| Crystal | Space group | Theory | Remark | Mixing enthalpy with respect to R3̄ FePbO₃ and R3̄ SnPbO₃ [meV/atom] |
|---|---|---|---|---|
| rhombohedral Pb₂SnFeO₆ | R3 | r2SCAN+rVV10 | doubtful: the cell and its end members may not have kept one structure | 29.51 |